First-principles data

gaseous TeCl(OtBu), name: (tert-butoxo)chlorotellurium by binary-encounter-Bethe (BEB) theory on G0W0 levels//ωB97X-D3(BJ) (remark: not checked against measurements) => total ionisation cross section σ_ion for 10 eV electrons 0.531 Å², total ionisation cross section σ_ion for 12 eV electrons 1.30 Å², total ionisation cross section σ_ion for 15 eV electrons 3.76 Å², total ionisation cross section σ_ion for 20 eV electrons 8.74 Å², total ionisation cross section σ_ion for 30 eV electrons 15.7 Å², total ionisation cross section σ_ion for 50 eV electrons 21.0 Å²
gaseous RhBr, name: rhodium monobromide by binary-encounter-Bethe (BEB) theory on G0W0 levels//ωB97X-D3(BJ) (remark: not checked against measurements) => total ionisation cross section σ_ion for 10 eV electrons 0.374 Å², total ionisation cross section σ_ion for 12 eV electrons 1.50 Å², total ionisation cross section σ_ion for 15 eV electrons 3.54 Å², total ionisation cross section σ_ion for 20 eV electrons 6.13 Å², total ionisation cross section σ_ion for 30 eV electrons 9.16 Å², total ionisation cross section σ_ion for 50 eV electrons 11.2 Å²
gaseous NbCl4(NEtMe), name: tetrachloro(ethylmethylamido)niobium by binary-encounter-Bethe (BEB) theory on Hartree-Fock orbitals with an ωB97M-V threshold (remark: not checked against measurements) => total ionisation cross section σ_ion for 10 eV electrons 0.0377 Å², total ionisation cross section σ_ion for 12 eV electrons 0.364 Å², total ionisation cross section σ_ion for 15 eV electrons 2.54 Å², total ionisation cross section σ_ion for 20 eV electrons 8.38 Å², total ionisation cross section σ_ion for 30 eV electrons 16.7 Å², total ionisation cross section σ_ion for 50 eV electrons 23.7 Å²
gaseous Sn(OH)(OiPr), name: hydroxo(isopropoxo)tin by binary-encounter-Bethe (BEB) theory on G0W0 levels//ωB97X-D3(BJ) (remark: not checked against measurements) => total ionisation cross section σ_ion for 10 eV electrons 0.0520 Å², total ionisation cross section σ_ion for 12 eV electrons 0.630 Å², total ionisation cross section σ_ion for 15 eV electrons 2.36 Å², total ionisation cross section σ_ion for 20 eV electrons 6.04 Å², total ionisation cross section σ_ion for 30 eV electrons 11.3 Å², total ionisation cross section σ_ion for 50 eV electrons 15.6 Å²
gaseous YOF, name: fluorooxoyttrium by binary-encounter-Bethe (BEB) theory on G0W0 levels//ωB97X-D3(BJ) (remark: not checked against measurements) => total ionisation cross section σ_ion for 10 eV electrons 0.215 Å², total ionisation cross section σ_ion for 12 eV electrons 0.880 Å², total ionisation cross section σ_ion for 15 eV electrons 2.02 Å², total ionisation cross section σ_ion for 20 eV electrons 3.71 Å², total ionisation cross section σ_ion for 30 eV electrons 5.79 Å², total ionisation cross section σ_ion for 50 eV electrons 7.79 Å²
gaseous MoO2H(iPr-amd), name: (N,N'-diisopropylacetamidinato)hydridodioxomolybdenum by binary-encounter-Bethe (BEB) theory on Hartree-Fock orbitals with an ωB97M-V threshold (remark: not checked against measurements) => total ionisation cross section σ_ion for 10 eV electrons 0.229 Å², total ionisation cross section σ_ion for 12 eV electrons 0.585 Å², total ionisation cross section σ_ion for 15 eV electrons 2.21 Å², total ionisation cross section σ_ion for 20 eV electrons 8.08 Å², total ionisation cross section σ_ion for 30 eV electrons 17.7 Å², total ionisation cross section σ_ion for 50 eV electrons 26.6 Å²
gaseous GaMe(NH2)2, name: diamido(methyl)gallium by binary-encounter-Bethe (BEB) theory on G0W0 levels//ωB97X-D3(BJ) (remark: not checked against measurements) => total ionisation cross section σ_ion for 10 eV electrons 0.132 Å², total ionisation cross section σ_ion for 12 eV electrons 0.765 Å², total ionisation cross section σ_ion for 15 eV electrons 2.01 Å², total ionisation cross section σ_ion for 20 eV electrons 4.61 Å², total ionisation cross section σ_ion for 30 eV electrons 8.22 Å², total ionisation cross section σ_ion for 50 eV electrons 11.3 Å²
gaseous TiCl2(OEt), name: dichloro(ethoxo)titanium by binary-encounter-Bethe (BEB) theory on G0W0 levels//ωB97X-D3(BJ) (remark: not checked against measurements) => total ionisation cross section σ_ion for 10 eV electrons 0.0540 Å², total ionisation cross section σ_ion for 12 eV electrons 0.270 Å², total ionisation cross section σ_ion for 15 eV electrons 2.44 Å², total ionisation cross section σ_ion for 20 eV electrons 6.49 Å², total ionisation cross section σ_ion for 30 eV electrons 12.1 Å², total ionisation cross section σ_ion for 50 eV electrons 16.7 Å²
gaseous VCl3(NEt2), name: trichloro(diethylamido)vanadium by binary-encounter-Bethe (BEB) theory on G0W0 levels//ωB97X-D3(BJ) (remark: not checked against measurements) => total ionisation cross section σ_ion for 10 eV electrons 0.0588 Å², total ionisation cross section σ_ion for 12 eV electrons 0.560 Å², total ionisation cross section σ_ion for 15 eV electrons 3.65 Å², total ionisation cross section σ_ion for 20 eV electrons 9.95 Å², total ionisation cross section σ_ion for 30 eV electrons 18.8 Å², total ionisation cross section σ_ion for 50 eV electrons 26.0 Å²